At the LDA level, PdFeS₂ (space group P6̄m2) (-3% [0001] uniaxial strain, lateral dimensions fixed) shows a magnetic moment per atom of 0.00 μ_B/atom.
According to HSE06, SrB2PtO6 (space group R-3) (-3.6% biaxial strain in the (0001) plane) has a V/N of 11.2 A^3/atom.
At the r2SCAN level, AlIn₃P₃As (space group P3m1) shows a mh* (harmonic average over directions) of 0.220 m_0.
According to HSE06, MnTi₂F₉ (space group P3̄m1) has an electronic DOS in a window of about ±0.4 eV centered on the Fermi energy of 0.137 states/eV per atom, a DOS spin polarization near EF of 100 % and a highest spin magnetic moment among all atomic sites of 4.463 Bohr magnetons.
According to PET-OMat-S (machine-learned potential), MnCaAsH (space group P4/nmm) (remark: without LO-TO splitting) has a highest Γ-point phonon frequency of 990 cm^-1.
According to mTASK, C₆H₄F₄I₂N₂ (space group P1̄) has a theoretical band gap of 4.29 eV.
According to WC, TaZr₂Hf₃N₆ (space group P3m1) has an electronic DOS in a window of about ±0.4 eV centered on the Fermi energy of 0.284 states/eV per atom.
At the r2SCAN level, Cd₃MgS₂Se₂ (space group R3m) (+1% isotropic strain within the (0001) plane) shows a theoretical band gap of 0.62 eV.
According to TASK, Ag₈V (space group I4/mmm) has a magnetic moment per atom of 0.46 μ_B/atom.
At the HSE06 level, Ti₄Si₂CN (space group P3̄m1) shows an elastic modulus C33 of 390.0 GPa, an elastic modulus C44 of 162.9 GPa, a Poisson's ratio from the Hill-averaged bulk and shear moduli of 0.212, a polycrystalline P-wave velocity of 9.063 km/s, a transverse sound velocity vt of the polycrystalline aggregate of 5.480 km/s and a Debye temperature from elastic constants of 780.0 K.
At the HSE06 level, SnCr₃ (space group Pm3̄n) (keeping the Cr₃Al lattice) shows a theoretical band gap of 0.00 eV.
At the PBE0-1/3 level, PdSrBr₆ (space group R3̄) shows a theoretical minimum direct energy gap of 3.192 eV.
At the rVV10 level, SnReS₂Se₂ (space group P3̄m1) shows a crystallographic density Dx of 6.489 g/cm3, a mean distance to the closest neighbouring atom of 2.593 Å, a unit-cell edge length a of 3.669 Å, a length of lattice vector c of 11.57 Å and a mean distance d_avg of the 6 nearest atoms from the Re site of 2.578 Å.
According to SOGGA, Ga₂AuBa (space group Cmcm) has a ΔHf of -0.54 eV/atom.
According to HSE12, Zn₂Pb₂SSe₃ (space group P3m1) has a theoretical minimum direct energy gap of 2.244 eV.
According to DD-RSH-CAM, scheelite WSrO₄ (-3.6% isotropic strain within the (110) plane) has a theoretical minimum direct energy gap of 7.511 eV.